Calculated properties

SrBiAgSe3 (Cmcm) / PBEsol / bulk modulus: 49 GPa
Y4CS2 (Cmmm) / PBEsol / bulk modulus: 84 GPa
KInSe2 (I-4m2) / PET-OMat-S+D3(BJ) (machine-learned potential) / bulk modulus: 30 GPa
ordered ZrHf0.5Ti1.5O (Imm2) / PBEsol / bulk modulus: 150 GPa
Pb3Sn2SeTe4 (R-3m) / PBEsol / bulk modulus: 47 GPa
HgGa4As4Se (R3m) / PBEsol / bulk modulus: 65 GPa
YTa2Rh3 (P4/mmm) / HSE06 / bulk modulus: 158 GPa
SbAuNiSn (P3m1) / PBEsol / bulk modulus: 108 GPa
CuAu-ordered copper indium sulfide (P-4m2) / LDA / bulk modulus: 82 GPa [measured: CuInS2 (chalcopyrite, I-42d): bulk modulus 71.1 GPa]
RbBaSb (F-43m) / PBEsol / bulk modulus: 20 GPa
InAl2P2N (I-4m2) / PET-OMat-S (machine-learned potential) / bulk modulus: 92 GPa
Ca2LaLu (P4mm) / PET-OMat-S (machine-learned potential) / bulk modulus: 23 GPa
ZnTlAlSe3Te (P1) / PBEsol / bulk modulus: 35 GPa
Ca2MoInN (P4/mmm) / PBEsol / bulk modulus: 80 GPa
Mn4CN (Fdd2) / PET-OMat-S (machine-learned potential) / bulk modulus: 137 GPa
Ta4WV (P4/mmm) / PET-MAD-S 1.6 (machine-learned potential) / bulk modulus: 158 GPa
CsBe4As3 (P4/mmm) / PET-OMAD-S (machine-learned potential) / bulk modulus: 50 GPa
chalcopyrite LiInS2 (I-42d) / PET-OMat-S+D3(BJ) (machine-learned potential) / bulk modulus: 42 GPa
Y4O (Pm-3m) / PBEsol / bulk modulus: 66 GPa
AgGa3As2Te2 (P-4m2) / PBEsol / bulk modulus: 57 GPa
ordered Pb2AsCl0.5Br0.5 (P2/m) / SevenNet-l3i5 (machine-learned potential) / bulk modulus: 36 GPa
VAl2 (Cmmm) / HSE06 / bulk modulus: 134 GPa
CuAgZn2 (Fm-3m) / HSE06 / bulk modulus: 101 GPa
LaPtGe2Si (I4mm) / PBEsol / bulk modulus: 114 GPa
ordered SrPdAuSi1.5Ge0.5 (C2) / PBEsol / bulk modulus: 98 GPa
Ca4Mg2BiAsSb2 (Pm) / HSE06 / bulk modulus: 39 GPa
SrPdSb (P-6m2) / rev-vdW-DF2 / bulk modulus: 55 GPa
CsRb5OTe2 (Cm) / PBEsol / bulk modulus: 15 GPa
In2PdNi (P4/mmm) / HISS / bulk modulus: 139 GPa
CsOsF6 (R-3m) / PBEsol / bulk modulus: 13 GPa
Ir6Zn3AlGa2 (Immm) / PBEsol / bulk modulus: 246 GPa
Ta6NiPt (Pm-3) / MACE-MPA-0 (machine-learned potential) / bulk modulus: 226 GPa